First-principles data

compound, system, theory, remark, thermodynamic charge-state transition energy (+2/+1) measured from the valence band top of amorphous In3GaZn2O8 [eV]
W_In with added H near the a-HfO2/a-In3GaZn2O8 interface, 3.0 Å into the amorphous In3GaZn2O8 from interface 1, r²SCAN, one site in one model; one charge is only metastable; the glass itself may hold the carrier; the same calculation in HSE06 missed its lab check, 1.51